{"compound": "CmBO3", "space_group": "Pnma", "method": "r²SCAN", "Cm 6d orbital occupancy per atom": 1.1, "occupied Cm 6d band center relative to the VBM [eV]": -4.05, "Cm 5f orbital occupancy per atom": 7.1, "occupied Cm 5f band center relative to the VBM [eV]": -1.38, "B 2p orbital occupancy per atom": 1.0, "occupied B 2p band center relative to the valence band maximum [eV]": -5.38}